First-principles data

At the r2SCAN+rVV10//rev-vdW-DF2 level, tetragonal NiZn (remark: not checked against measurements) shows a harmonic enthalpy of formation at 298 K of -0.254 eV/atom.